YTaAl (P4/nmm) | PET-OMAD-S (machine-learned potential) | C44: 31.11 GPa | ν_VRH: 0.336
AuAsO4 (I-4) | DFT-r2SCAN | C44: 30.76 GPa | ν_VRH: 0.242 | longitudinal acoustic velocity (polycrystalline average): 3.927 km/s | transverse wave speed cT in a polycrystalline solid: 2.291 km/s | θD from elastic constants: 316.7 K
Zr3Sb4 (I4/mmm) | PET-MAD-S 1.6 (machine-learned potential) | C44: 47.01 GPa | ν_VRH: 0.228
VNi6Si (P4/mmm) | DFT-PBEsol | C44: 146.2 GPa | ν_VRH: 0.297
Ta2WCo9 (P-3m1) | EAM (force field) | C44: 53.44 GPa | ν_VRH: 0.370 | longitudinal acoustic velocity (polycrystalline average): 4.956 km/s | transverse wave speed cT in a polycrystalline solid: 2.254 km/s | θD from elastic constants: 327.7 K
MgScRhPd (F-43m) | DFT-PBEsol | C44: 62.82 GPa | ν_VRH: 0.364 | longitudinal acoustic velocity (polycrystalline average): 4.970 km/s | transverse wave speed cT in a polycrystalline solid: 2.301 km/s | θD from elastic constants: 307.3 K
V2Nb3Ta2C7 (R3m) | SevenNet-0 (machine-learned potential) | C44: 111.9 GPa | ν_VRH: 0.353
ordered Hg0.75Zn0.25Te (I-42m) | SevenNet-0 (machine-learned potential) | C44: 14.61 GPa | ν_VRH: 0.374 | longitudinal acoustic velocity (polycrystalline average): 2.670 km/s | transverse wave speed cT in a polycrystalline solid: 1.198 km/s | θD from elastic constants: 123.1 K